Q: What does BEEF-vdW give for a free-standing 2D crystal of GaTeSiAs (parallel-stacked bilayer, Te on top of Si) (remark: doubtful)?
A: The conduction band minimum below the vacuum level is 4.73 eV.

Q: What does HSEsol give for a free-standing 2D crystal of SiP (parallel-stacked bilayer, P on top of Si)?
A: The conduction band minimum below the vacuum level is 4.44 eV.

Task: estimate the DFT-LDA result for a free-standing 2D crystal of NiO2 (bilayer, 180° twist, O on top of Ni).
Answer: conduction band minimum below the vacuum level 7.16 eV

Task: estimate the r2SCAN-L result for a sheet of GaAlSeS (two layers, turned 180°, Se over Se) (remark: doubtful).
Answer: conduction band minimum below the vacuum level 3.29 eV